First-principles data

## the aqueous equilibrium [GeF2(OH)4]²⁻ + HF ⇌ [GeF3(OH)3]²⁻ + H2O
r²SCAN-D4/SMD//B3LYP-D4 with 12 explicit outer waters results
remark: not checked against measurements, and ωB97M-V/SMD's mean absolute error on binding constants is 1.8 log units
log10 of the equilibrium constant at 25 °C: 5.9

## bare W(110), O atom (in CO; bonded to C, and to 2 W of the surface) of the adsorbed product of the step Mo(CO)6 → Mo(CO)5* + CO*, coverage 0.88 per nm²
r²SCAN ΔSCF on r²SCAN+rVV10 geometries results
remark: not checked against measurements; the product may have lower forms
core-level O 1s binding-energy shift (relative to O bonded to C in gaseous hexacarbonylmolybdenum, after adding the adsorbate-free surface's work function): -3.03 eV
initial-state part of the O 1s shift (relative to O bonded to C in gaseous hexacarbonylmolybdenum, after adding the adsorbate-free surface's work function): 0.00 eV
final-state (screening) part of the O 1s shift (relative to O bonded to C in gaseous hexacarbonylmolybdenum, after adding the adsorbate-free surface's work function): -3.03 eV